First-principles data

hydroxylated monoclinic HfO2(-111), with 2.3 terminal OH, 2.3 bridging OH and 2.3 H2O per nm², recoil ejection of Hf from the surface, Hf bonded to 6 O atoms of the slab and 2.31 Å lower than the highest atom, initial velocity along the outward normal, 1.31 nm² supercell, T = 0 K by r2SCAN+rVV10 on r2SCAN geometries (remark: not checked against measurements) -> unrelaxed removal energy of neutral Hf (all atoms fixed) 25.07 eV